Computed values

When Mg3Al in Fm-3m, cubic is calculated with TM, the V/N is 20 Å³/atom.